Calculated properties

According to an optimally tuned hybrid (PBE-based), cubic MoNa2O4 [Fd-3m] has a short-range HFX fraction αSR (tuned) of 24.3 % and a spread of the Wannier function used for tuning of 1.06 Å².

At the r²SCAN level, hexagonal Cr2Ta3Si3B [P63/mcm] shows a computed energy band gap of 0.00 eV.

At the HSE level, tetragonal Be2SrAs2 [I4/mmm] shows a computed energy band gap of 1.26 eV.

At the r²SCAN level, trigonal GaCo9Ta2 [P-3m1] shows a maximum local magnetic moment of 1.54 μ_B, a magnetic polarization J of 0.65 T, a magnitude of the spin polarization at the Fermi level of 81 % and a lowest energy among non-FM spin configurations, referenced to FM of 11.4 meV per magnetic atom.

According to r²SCAN, tetragonal PdLaSe [P4/nmm] has a K0 of 75 GPa.

According to r²SCAN, Zr2O3(OH)2 [P21/c] has a net magnetic moment μ of 0.00 μB per atom.

At the r²SCAN level, RhIrGe2 [Pmn21] shows a rigidity modulus of 65 GPa and a Young modulus of 174 GPa.

At the r2SCAN+rVV10 level, Sb(N3)3 [P-1] shows a volume per atom of 14.1 Å³/atom.